Task: estimate the DFT-r2SCAN result for lithium rubidium molybdate (space group #9).
Answer: electron mass (at 6° from the normal to the ab plane) 6.0 m_e, electron mass (along b) 15 m_e and electron mass (at 6° from a) 16 m_e

Q: What does r2SCAN+rVV10 give for Rb3Fe2S4 (space group Pnma)?
A: The electron mass (along b) is 14 m_e and the electron mass (along c) is 43 m_e.